Computed values

* an isolated pair of neutral Si and Ba atoms, lowest electronic state found, spin-unrestricted: scalar-relativistic r2SCAN number of spin-up minus spin-down electrons with the atoms 2 Å apart 0.00, number of spin-up minus spin-down electrons with the atoms 2.2 Å apart 0.00, number of spin-up minus spin-down electrons with the atoms 2.4 Å apart 2
* an isolated pair of neutral Ga and Ru atoms, lowest electronic state found, spin-unrestricted: scalar-relativistic CCSD(T) (remark: unlike r2SCAN's) number of spin-up minus spin-down electrons with the atoms 2 Å apart 3
* pair of neutral Mn and Ir atoms in vacuum, spin treatment: unrestricted, state: lowest found: scalar-relativistic r2SCAN number of spin-up minus spin-down electrons with the atoms 1.3 Å apart 2, number of spin-up minus spin-down electrons with the atoms 1.4 Å apart 2, number of spin-up minus spin-down electrons with the atoms 1.5 Å apart 2, number of spin-up minus spin-down electrons with the atoms 1.6 Å apart 4, number of spin-up minus spin-down electrons with the atoms 1.8 Å apart 4, number of spin-up minus spin-down electrons with the atoms 2 Å apart 6
* an isolated pair of neutral I and W atoms, lowest electronic state found, spin-unrestricted: scalar-relativistic ωB97M-V (remark: unlike r2SCAN's) number of spin-up minus spin-down electrons with the atoms 0.5 Å apart 3, number of spin-up minus spin-down electrons with the atoms 1.8 Å apart 3, number of spin-up minus spin-down electrons with the atoms 2 Å apart 3
* V + V system (two neutral atoms in free space), spin treatment: unrestricted, state: lowest found: scalar-relativistic MP2 (remark: unlike r2SCAN's) number of spin-up minus spin-down electrons with the atoms 1.5 Å apart 0.00, number of spin-up minus spin-down electrons with the atoms 1.6 Å apart 0.00
* pair of neutral B and Sb atoms in vacuum, spin treatment: unrestricted, state: lowest found: scalar-relativistic r2SCAN number of spin-up minus spin-down electrons with the atoms 1.6 Å apart 0.00, number of spin-up minus spin-down electrons with the atoms 1.8 Å apart 2, number of spin-up minus spin-down electrons with the atoms 2 Å apart 2
* pair of neutral Ne and Nb atoms in vacuum, spin treatment: unrestricted, state: lowest found: scalar-relativistic r2SCAN number of spin-up minus spin-down electrons with the atoms 1.8 Å apart 5, number of spin-up minus spin-down electrons with the atoms 2 Å apart 5, number of spin-up minus spin-down electrons with the atoms 2.2 Å apart 5, number of spin-up minus spin-down electrons with the atoms 2.4 Å apart 5, number of spin-up minus spin-down electrons with the atoms 2.6 Å apart 5
* pair of neutral Ar and Os atoms in vacuum, spin treatment: unrestricted, state: lowest found: scalar-relativistic r2SCAN number of spin-up minus spin-down electrons with the atoms 1.3 Å apart 2, number of spin-up minus spin-down electrons with the atoms 1.4 Å apart 2, number of spin-up minus spin-down electrons with the atoms 1.5 Å apart 2, number of spin-up minus spin-down electrons with the atoms 1.6 Å apart 2, number of spin-up minus spin-down electrons with the atoms 1.8 Å apart 2, number of spin-up minus spin-down electrons with the atoms 2 Å apart 4
* pair of neutral Ar and Sc atoms in vacuum, spin treatment: unrestricted, state: lowest found: scalar-relativistic CCSD(T) (remark: unlike r2SCAN's) number of spin-up minus spin-down electrons with the atoms 0.7 Å apart 1, number of spin-up minus spin-down electrons with the atoms 1 Å apart 3
* pair of neutral As and Ba atoms in vacuum, spin treatment: unrestricted, state: lowest found: scalar-relativistic r2SCAN number of spin-up minus spin-down electrons with the atoms 2.2 Å apart 1, number of spin-up minus spin-down electrons with the atoms 2.4 Å apart 1
* pair of neutral H and Ga atoms in vacuum, spin treatment: unrestricted, state: lowest found: scalar-relativistic MP2 (remark: unlike r2SCAN's) number of spin-up minus spin-down electrons with the atoms 0.6 Å apart 0.00
* pair of neutral Be and Cr atoms in vacuum, spin treatment: unrestricted, state: lowest found: scalar-relativistic CCSD(T) (remark: unlike r2SCAN's) number of spin-up minus spin-down electrons with the atoms 0.125 Å apart 2, number of spin-up minus spin-down electrons with the atoms 0.15 Å apart 2, number of spin-up minus spin-down electrons with the atoms 0.2 Å apart 2, number of spin-up minus spin-down electrons with the atoms 0.25 Å apart 2, number of spin-up minus spin-down electrons with the atoms 0.3 Å apart 2, number of spin-up minus spin-down electrons with the atoms 0.4 Å apart 2
* pair of neutral Al and La atoms in vacuum, spin treatment: unrestricted, state: lowest found: scalar-relativistic r2SCAN number of spin-up minus spin-down electrons with the atoms 0.7 Å apart 4, number of spin-up minus spin-down electrons with the atoms 0.8 Å apart 4, number of spin-up minus spin-down electrons with the atoms 0.9 Å apart 4, number of spin-up minus spin-down electrons with the atoms 1 Å apart 4, number of spin-up minus spin-down electrons with the atoms 1.1 Å apart 4, number of spin-up minus spin-down electrons with the atoms 1.2 Å apart 4
* pair of neutral Mg and Al atoms in vacuum, spin treatment: unrestricted, state: lowest found: scalar-relativistic r2SCAN number of spin-up minus spin-down electrons with the atoms 1.4 Å apart 3, number of spin-up minus spin-down electrons with the atoms 1.5 Å apart 3, number of spin-up minus spin-down electrons with the atoms 1.6 Å apart 3, number of spin-up minus spin-down electrons with the atoms 1.8 Å apart 3, number of spin-up minus spin-down electrons with the atoms 2 Å apart 3, number of spin-up minus spin-down electrons with the atoms 2.2 Å apart 1
* pair of neutral He and Os atoms in vacuum, spin treatment: unrestricted, state: lowest found: scalar-relativistic PBE0 (remark: unlike r2SCAN's) number of spin-up minus spin-down electrons with the atoms 0.35 Å apart 2, number of spin-up minus spin-down electrons with the atoms 0.4 Å apart 2, number of spin-up minus spin-down electrons with the atoms 0.45 Å apart 2, number of spin-up minus spin-down electrons with the atoms 0.5 Å apart 2, number of spin-up minus spin-down electrons with the atoms 0.6 Å apart 2, number of spin-up minus spin-down electrons with the atoms 0.7 Å apart 2
* pair of neutral F and Ar atoms in vacuum, spin treatment: unrestricted, state: lowest found: scalar-relativistic PBE0 (remark: unlike r2SCAN's) number of spin-up minus spin-down electrons with the atoms 0.1 Å apart 3